Crystal; Symmetry; Functional; Computed offset of the lowest direct gap above the band gap from the TASK meta-GGA [eV]
Ca2Ti3O8; C2/m; TASK; 0.18
ottemannite Sn2S3; -; TASK; 0.12
MgAl2Te4; I-4; TASK; 0.02
Sr2HfO4; P4_2/ncm; TASK; 0.09
monoclinic ZrO2; -; TASK; 0.04
ZnAlON; Pmc2_1; TASK; 0.41
CaBe2P2; P-3m1; TASK; 0.93
Ag2BeSnS4; I-42m; TASK; 0.00
spinel Sn3N4; Fd-3m; TASK; 0.00
ordered BeSnAs1.5P0.5; C2; TASK; 0.23
Y3InO6; R-3; TASK; 0.22
ordered MgTe0.5Se0.5; R3m; TASK; 0.00